Simulation summary

ScAlCl6, ultrathin sheet, both in-plane lattice constants changed by +3% | r2SCAN | E_vac − E_VBM: 8.52 eV
Sn4Se3Te, ultrathin sheet, both in-plane lattice constants changed by +0.75% | r2SCAN | E_vac − E_VBM: 4.66 eV
In2Si2P3Br3, ultrathin sheet | HSE06 (remark: doubtful) | E_vac − E_VBM: 6.24 eV
Mo2S2SeTe, ultrathin sheet | PBEsol (remark: doubtful) | E_vac − E_VBM: 5.68 eV
PtSeTe, ultrathin sheet | r²SCAN+rVV10 | E_vac − E_VBM: 5.59 eV
InTe, sheet | revTPSS | E_vac − E_VBM: 5.54 eV
ScGeBiTe4, ultrathin sheet, both in-plane lattice constants changed by +0.5% | PBEsol (remark: doubtful) | E_vac − E_VBM: 5.72 eV
InBr3, sheet | HSE06 | E_vac − E_VBM: 8.19 eV